Task: estimate the ωB97X-D3(BJ) result for gaseous SbCl2(NiPr2)⁺ (doublet, cation of: dichloro(diisopropylamido)antimony) (remark: the ion is at best metastable).
Answer: Hirshfeld charge on Sb 0.60 e, Hirshfeld atomic charge of each Cl -0.09 e, Hirshfeld fragment charge, NiPr₂ 0.57 e, Sb Hirshfeld spin population 0.01, Hirshfeld N_α − N_β for each Cl atom 0.01 and Hirshfeld spin population on the diisopropylamido ligand 0.96

Q: What does ωB97X-D3(BJ) give for gaseous Sb(NHMe)3 (name: tris(methylamido)antimony)?
A: The Hirshfeld charge on Sb is 0.44 e, the least positive Hirshfeld charge on one methylamido ligand is -0.15 e and the most positive Hirshfeld charge on one methylamido ligand is -0.14 e.